DFT results

| Compound | System | Functional | Remark | Result |
|---|---|---|---|---|
| Al-site-doped AlAs (F-43m) with 6.8×10²⁰ Si atoms per cm³ (3.12% of that sublattice) | periodically doped with neutral impurities, r2SCAN cell parameters from before doping, excluding SOC | TASK on r2SCAN geometries | not checked against measurements | calculated band gap of the undoped host 2.451 eV |
| lanthanum-doped c-SrTiO₃ (Pm-3m) (La on 6.25% of Sr sites, 1.0×10²¹ La atoms per cm³) | periodically doped with neutral impurities, r2SCAN cell parameters from before doping, excluding SOC | HSE06 on r2SCAN geometries | not checked against measurements | calculated band gap of the undoped host 3.306 eV |
| Ge (Fd-3m) doped with 0.781 at.% substitutional O (3.4×10²⁰ cm⁻³) | periodic array of neutral dopants, at the undoped r2SCAN lattice, site symmetry mm2, no spin-orbit coupling, conduction band edge taken at L | r²SCAN | not checked against measurements; the band edge that is followed isn't the host's outermost in this method | calculated band gap of the undoped host 0.448 eV |
| Mo_Zn-doped MgZnO₂ (Pmc21) at 12.5% site fraction, 2.6×10²¹ Mo/cm³ | long-range-ordered alloy, q = 0 dopant with periodic images, r2SCAN lattice of the undoped host, site point group m, no SOC | LAK on r2SCAN geometries | not checked against measurements | calculated band gap of the undoped host 2.852 eV |
| Zn2SnO4 (P4122) with Si on 6.25% of the Zn sites (1.5×10²¹ cm⁻³) | periodic array of neutral dopants, site beside 4 O, at the undoped r2SCAN lattice, site symmetry 2, no spin-orbit coupling | LAK on r2SCAN geometries | not checked against measurements | calculated band gap of the undoped host 2.263 eV |
| Mg-doped SiGe (F-43m, 6.25% of Ge sites substituted, 1.5×10²¹ cm⁻³) | ordered alloy, periodic dopants in charge state q = 0, undoped lattice parameters from r2SCAN, w/o SOC | HSE06 on r2SCAN geometries | not checked against measurements | calculated band gap of the undoped host 1.091 eV |
| B-site-doped BAs (F-43m) with 5.7×10²⁰ Ge atoms per cm³ (1.56% of that sublattice) | periodically doped with neutral impurities, r2SCAN cell parameters from before doping, excluding SOC | TASK on r2SCAN geometries | not checked against measurements | calculated band gap of the undoped host 1.579 eV |
| ZnO (P63mc) with Bi on 2.78% of the Zn sites (1.2×10²¹ cm⁻³) | periodic array of neutral dopants, at the undoped r2SCAN lattice, no spin-orbit coupling | LAK on r2SCAN geometries | not checked against measurements | calculated band gap of the undoped host 1.465 eV |
| silicon-doped c-BN (F-43m) (Si on 1.56% of N sites, 1.3×10²¹ Si atoms per cm³) | neutral impurities periodically arranged on sites of 3m symmetry, undoped crystal's r2SCAN cell dimensions, no spin-orbit interaction | HSE06 on r2SCAN geometries | not checked against measurements | calculated band gap of the undoped host 5.786 eV |
| 2H-stacked MoS₂ (P63/mmc) in which iodine substitutes for 2.08% of the sulfur atoms (impurity density 7.7×10²⁰ cm⁻³) | layered bulk, neutral dopants in a periodic supercell, undoped r2SCAN+rVV10 lattice parameters, without SOC | TASK on r2SCAN+rVV10 geometries | not checked against measurements; the band edge that is followed isn't the host's outermost in this method | calculated band gap of the undoped host 1.225 eV |
| Al-site-doped AlSb (F-43m) with 5.4×10²⁰ Be atoms per cm³ (3.12% of that sublattice) | periodic doping, neutral charge state, lattice vectors held at pristine r2SCAN+rVV10 values, SOC off | r²SCAN | not checked against measurements | calculated band gap of the undoped host 1.469 eV |
| Ge-doped AlSb (F-43m, 6.25% of Sb sites substituted, 1.1×10²¹ cm⁻³) | periodic doping, neutral charge state, lattice vectors held at pristine r2SCAN+rVV10 values, SOC off | r²SCAN | not checked against measurements | calculated band gap of the undoped host 1.469 eV |
| Zn-site-doped ZnTe (F-43m) with 5.6×10²⁰ In atoms per cm³ (3.12% of that sublattice) | periodic doping, neutral charge state, lattice vectors held at pristine r2SCAN+rVV10 values, SOC off | TASK on r2SCAN geometries | not checked against measurements | calculated band gap of the undoped host 2.639 eV; calculated gap between the doped cell's filled and empty bands (at the sampled k-points) 0.275 eV |
| 4H-SiC (P63mc) with Se on 6.25% of the C sites (3.0×10²¹ cm⁻³) | periodic array of neutral dopants, site beside 4 Si (hexagonal), at the undoped r2SCAN lattice, site symmetry 3m, no spin-orbit coupling | r²SCAN | not checked against measurements | calculated band gap of the undoped host 2.605 eV |
| C-doped AlP (F-43m, 6.25% of P sites substituted, 1.5×10²¹ cm⁻³) | periodically doped with neutral impurities, r2SCAN cell parameters from before doping, excluding SOC | LAK on r2SCAN geometries | not checked against measurements | calculated band gap of the undoped host 2.399 eV |
| MgZnO₂ (space group 26, Pmc2₁) with an Nb concentration of 6.6×10²⁰ cm⁻³ on Zn sites (3.12% of them) | ordered alloy, periodic dopants in charge state q = 0, undoped lattice parameters from r2SCAN, w/o SOC | r²SCAN | not checked against measurements | calculated band gap of the undoped host 2.659 eV |
| Al-site-doped AlP (F-43m) with 7.6×10²⁰ C atoms per cm³ (3.12% of that sublattice) | periodically doped with neutral impurities, r2SCAN cell parameters from before doping, excluding SOC | HSE06 on r2SCAN geometries | not checked against measurements | calculated band gap of the undoped host 2.285 eV |
| Ge-site-doped SiGe (F-43m) with 7.3×10²⁰ Se atoms per cm³ (3.12% of that sublattice) | ordered alloy, periodic dopants in charge state q = 0, undoped lattice parameters from r2SCAN, w/o SOC | r²SCAN | not checked against measurements | calculated band gap of the undoped host 0.774 eV |
| Y-doped InP (F-43m, 6.25% of In sites substituted, 1.2×10²¹ cm⁻³) | periodic doping, neutral charge state, lattice vectors held at pristine r2SCAN+rVV10 values, SOC off | LAK on r2SCAN geometries | not checked against measurements | calculated band gap of the undoped host 1.598 eV; calculated gap between the doped cell's filled and empty bands (at the sampled k-points) 1.840 eV |
| R3m phase of InGaZnO₄ with selenium impurities occupying 1.56% of the oxygen lattice sites (7.7×10²⁰ per cm³) | separate Ga and Zn layers, neutral dopants (periodic supercell), site neighbored by 1 Ga and 3 Zn, pristine r2SCAN lattice, site symmetry 3m, spin-orbit coupling excluded | r²SCAN | not checked against measurements | calculated band gap of the undoped host 1.746 eV |
| InSb (F-43m) with Cd on 6.25% of the In sites (9.0×10²⁰ cm⁻³) | periodic array of neutral dopants, at the undoped r2SCAN+rVV10 lattice, no spin-orbit coupling | TASK on r2SCAN geometries | not checked against measurements | calculated band gap of the undoped host 0.403 eV |